Task: estimate the DFT-r2SCAN result for Cr₂Be₁₇ (R3̄m).
Answer: average volume per atom 8.5 Å^3/atom

Task: estimate the r2SCAN+rVV10 result for AlSbSiO₆ (Pna2₁).
Answer: average volume per atom 10.3 Å^3/atom

Task: estimate the r2SCAN+rVV10 result for Nd₂Pd₃Sb₄ (Pnma).
Answer: average volume per atom 23.5 Å^3/atom

Q: What does DFT-r2SCAN give for YRu₂O₆ (P3̄1m)?
A: The average volume per atom is 12.4 Å^3/atom.

Q: What does r2SCAN+rVV10 give for ErZrSbO₅ (P4mm)?
A: The average volume per atom is 16.5 Å^3/atom.

Task: estimate the r2SCAN+rVV10 result for WO₃(N₂O₄) (P4̄2₁m).
Answer: average volume per atom 14.7 Å^3/atom

Task: estimate the r2SCAN+rVV10 result for BiZn2RhO5 (P21/m).
Answer: average volume per atom 12.8 Å^3/atom

Q: What does DFT-r2SCAN give for LiMnSi₂B₁₂ (Pnma)?
A: The average volume per atom is 8.8 Å^3/atom.